Computed values

## BaPdGa6 (P4/mmm, tetragonal)
SOGGA11 results
density of electronic states g(E) within roughly 0.4 eV on either side of the Fermi level: 0.326 states/eV per atom

## La2AgBi (P4/mmm, tetragonal), Ag_La[0], 32-atom cell
HSE06 results
density of electronic states g(E) within roughly 0.4 eV on either side of the Fermi level: 0.649 states/eV per atom

## ZrNiCuAl (P-3m1, trigonal), Ga_Al (next to 6 Ni), 1 in 8
r2SCAN results
density of electronic states g(E) within roughly 0.4 eV on either side of the Fermi level: 0.493 states/eV per atom

## Ti2Sn (P63/mmc), Lu substituting for Ti (11-fold site), 4.17% Lu
HSE06 results
remark: doubtful: the average over energy may be far from the value at the Fermi level itself, and can even change the other way
density of electronic states g(E) within roughly 0.4 eV on either side of the Fermi level: 0.469 states/eV per atom

## BaCaAu10 (Pmmm), neutral Au vacancy (site 2 of 5), 24-atom cell
WC results
density of electronic states g(E) within roughly 0.4 eV on either side of the Fermi level: 0.344 states/eV per atom

## ScZr3N (Pm-3m, cubic)
LDA results
density of electronic states g(E) within roughly 0.4 eV on either side of the Fermi level: 0.933 states/eV per atom

## ordered PtSe1.4Te0.6 (Cm, monoclinic), Te_Se[0] (site 3 of 7), 45-atom cell
N12 results
density of electronic states g(E) within roughly 0.4 eV on either side of the Fermi level: 0.339 states/eV per atom

## Rh3Al (I4/mmm, tetragonal), Hg_Al, 1 in 8
optPBE-vdW results
density of electronic states g(E) within roughly 0.4 eV on either side of the Fermi level: 0.890 states/eV per atom

## HfZr5N6 (P-6m2), neutral N vacancy (site 1 of 3), 48-atom cell
r2SCAN+D3(BJ)-ATM results
density of electronic states g(E) within roughly 0.4 eV on either side of the Fermi level: 0.274 states/eV per atom

## NbIr (Pmma, orthorhombic), Mg_Nb (site 2 of 2), 1 in 12
r2SCAN results
density of electronic states g(E) within roughly 0.4 eV on either side of the Fermi level: 0.687 states/eV per atom

## TiW (Pmmn, orthorhombic), V_W[0] (next to 8 Ti and 6 W), 32-atom cell
PBEsol results
density of electronic states g(E) within roughly 0.4 eV on either side of the Fermi level: 1.337 states/eV per atom

## Nb2Cr3Fe (R-3m, rhombohedral)
PBEsol results
density of electronic states g(E) within roughly 0.4 eV on either side of the Fermi level: 1.301 states/eV per atom
spin polarisation of the electronic states near the Fermi level: 6.16 %
largest local spin magnetic moment μ_spin: 0.922 μ_B

## MAX-phase Ti2GaC, W_Ti, 1 in 16
r2SCAN+SOC results
density of electronic states g(E) within roughly 0.4 eV on either side of the Fermi level: 0.352 states/eV per atom

## TiAu2 (I4/mmm)
WC results
density of electronic states g(E) within roughly 0.4 eV on either side of the Fermi level: 0.711 states/eV per atom
spin polarisation of the electronic states near the Fermi level: 21.72 %
largest local spin magnetic moment μ_spin: 0.257 μ_B

## ordered Ta0.5Nb0.5SiP (P4mm, tetragonal), V_P[0] (next to 1 Nb, 4 P and 4 Ta), 24-atom cell
HSE06 results
density of electronic states g(E) within roughly 0.4 eV on either side of the Fermi level: 0.194 states/eV per atom

## Ti3CuGa3 (C2/m, monoclinic), V_Ga[0] (next to 4 Ga and 7 Ti), 42-atom cell
PBEsol results
density of electronic states g(E) within roughly 0.4 eV on either side of the Fermi level: 0.792 states/eV per atom

## Zr4NbC5 (I4/mmm, tetragonal)
PBEsol results
density of electronic states g(E) within roughly 0.4 eV on either side of the Fermi level: 0.227 states/eV per atom

## YTaAl (P4/nmm)
r2SCAN+SOC results
density of electronic states g(E) within roughly 0.4 eV on either side of the Fermi level: 0.779 states/eV per atom

## Ir5In3 (Cmmm), neutral Ir vacancy (site 2 of 3), 32-atom cell
HSE06 results
density of electronic states g(E) within roughly 0.4 eV on either side of the Fermi level: 0.530 states/eV per atom

## Zr5ScNbRh5 (P1, triclinic), close pair
r2SCAN results
density of electronic states g(E) within roughly 0.4 eV on either side of the Fermi level: 0.668 states/eV per atom
pair binding energy (negative = bound): -0.121 eV

## D03 Fe3Ga (Fm-3m)
rMS-RPBEl results
density of electronic states g(E) within roughly 0.4 eV on either side of the Fermi level: 0.868 states/eV per atom
spin polarisation of the electronic states near the Fermi level: -51.96 %
largest local spin magnetic moment μ_spin: 2.448 μ_B
experimental value: ordered moment 2.18 μB (for Fe, 298 K, site D)

## TaSn2S4Se2 (P-3m1, trigonal), Pb_Sn, 1 in 8
LDA results
density of electronic states g(E) within roughly 0.4 eV on either side of the Fermi level: 0.310 states/eV per atom

## Ni2Au3CuSn6 (P-3m1, trigonal), Cu_Au[0] (next to 1 Cu, 1 Ni and 6 Sn), 36-atom cell
PBEsol results
density of electronic states g(E) within roughly 0.4 eV on either side of the Fermi level: 0.399 states/eV per atom

## ZrFeRhGa (F-43m), neutral Zr-on-Ga antisite, 32-atom cell
r2SCAN results
density of electronic states g(E) within roughly 0.4 eV on either side of the Fermi level: 0.449 states/eV per atom